Task: estimate the GGA-PBE result for the (010) HfTiVN3 surface (Imm2) (film 6.5 angstroms in thickness).
Answer: DOS within ~0.2 eV of EF 0.537 states/eV per atom

Task: estimate the GGA-PBEsol result for a neutral Si vacancy defect in Si4GeC3 (P-43m) (supercell of 32 atoms) (remark: doubtful).
Answer: DOS within ~0.4 eV of EF 0.159 states/eV per atom

Task: estimate the MACE-MPA-0 (machine-learned potential) result for a N dopant on a C site in 3C-silicon carbide (on 1 of 27 sublattice sites).
Answer: substitution energy E_sub -1.08 eV

Q: What does optB88-vdW give for ZrSn2S3Se3 (P3m1) (remark: doubtful: the gap is so narrow that the bands may be crossed or inverted)?
A: The calculated energy band gap is 0.13 eV.

Q: What does PET-OMat-S (machine-learned potential) give for a neutral Cu interstitial defect in MgTe (magnesium telluride) (F-43m) (magnesium-rich, 32 atoms/cell)?
A: The formation energy is 1.53 eV.

Task: estimate the LDA result for the (010) orthorhombic nickel germanide surface (film 3.4 angstroms in thickness).
Answer: calculated energy band gap 0.00 eV

Q: What does PET-OMat-S (machine-learned potential) give for a neutral As-on-In antisite in InGaPAs (R3m) (under -0.75% of biaxial strain in the (0001) plane (on the ordered crystal's own axes), 28-atom cell, from the pure elements)?
A: The formation energy is 1.58 eV.

Task: estimate the PET-OMat-S (machine-learned potential) result for a neutral Sb vacancy defect (8-fold site) in AgTa2Sb3 (P-4m2) (supercell size: 24 atoms, reference: pure elements).
Answer: formation energy 2.24 eV

Q: What does rev-vdW-DF2 give for K5NaSb2 (P3m1) (remark: doubtful: it includes the strain energy of another functional's geometry)?
A: The formation energy referenced to the P63/mmc phases of Na3Sb and K3Sb is 19.83 meV per atom.

Task: estimate the PET-OMAD-S (machine-learned potential) result for Sn4S6TeSe (Cm).
Answer: average volume per atom 24.4 Å3/atom

Task: estimate the rev-vdW-DF2 result for ordered W0.5Mo0.5O3 (Pm).
Answer: calculated energy band gap 1.36 eV

Task: estimate the r²SCAN result for a neutral Te antisite on the Bi site in a sheet of BiSbTe3 (supercell size: 20 atoms, reference: pure elements) (remark: doubtful: it includes the strain energy of another functional's geometry).
Answer: formation energy 1.39 eV

Q: What does GGA-PBEsol give for a Cs dopant on a K site in KNaMg2F6 (P4/mmm) (on 1 of 4 sublattice sites)?
A: The substitution energy E_sub is 0.54 eV.

Task: estimate the r²SCAN result for the (001) surface of NiAl5 (P2/m) (12.9 Å film) (remark: doubtful: the cells may differ in a second way, such as a distortion that only some of them made, so their differences needn't come from the stated change).
Answer: work function Φ 4.10 eV

Task: estimate the PET-MAD-S 1.6+D3(BJ) (machine-learned potential) result for a 2D sheet of SnGeS2Se2 (C2/m) (layer count 1).
Answer: ΔEf -0.28 eV atom⁻¹

Q: What does r²SCAN give for the (010) surface of rammelsbergite (NiAs2) (Pnnm) (14.4 Å film) (remark: doubtful: it includes the strain energy of another functional's geometry)?
A: The surface energy γ is 1.06 J/m^2.

Task: estimate the PBE+D3(BJ) result for H4MgZnO4 (C2/m).
Answer: incompressibility 57 GPa

Q: What does r²SCAN give for a P dopant on a Se site in ordered PbSe0.5Te0.5 (P-1) (on 1 of 8 sublattice sites) (remark: doubtful: the cells may differ in a second way, such as a distortion that only some of them made, so their differences needn't come from the stated change)?
A: The a is 4.485 angstrom, the unit-cell edge length b is 7.749 angstrom, the cell length c is 7.745 angstrom and the lattice volume change on a per-atom basis is -0.946 %.

Task: estimate the SevenNet-0+D3(BJ) (machine-learned potential) result for Rb2AlGaO4 (I-4m2).
Answer: formation energy referenced to the Fd-3m phases of RbAlO2 and RbGaO2 -5.310 meV per atom

Q: What does LDA give for the (110) surface of ZnO (zinc(II) oxide) (F-43m) (film 9.7 angstroms in thickness)?
A: The CBM depth below vacuum is 5.16 eV.
When ZnO (wurtzite, P63mc) is measured, the electron affinity is 4.35 eV.

Task: estimate the r²SCAN+D3(BJ) result for a neutral O interstitial defect in ordered Mo0.5W0.5S2 (P-6m2) (supercell of 24 atoms).
Answer: largest displacement of a host atom 0.750 angstrom

Task: estimate the rev-vdW-DF2 result for a 2D sheet of ordered Sn0.5Ge0.5S (Pmc21) (layer count 1).
Answer: energy of cleavage 0.54 J/m^2

Task: estimate the HSE result for a (110)-oriented film of HfCoSi (≈8-Å-thick layer with the outermost Co substituted by Pt, indices in the ordered crystal's lattice basis).
Answer: calculated energy band gap 0.00 eV

Q: What does GGA-PBEsol give for Hf2Pd (I4/mmm) (remark: doubtful: the run may have ended in a false, metastable or unconverged electronic or spin state)?
A: The DOS within ~0.2 eV of EF is 1.611 states/eV per atom and the average vF is 2.516 10⁵ m/s.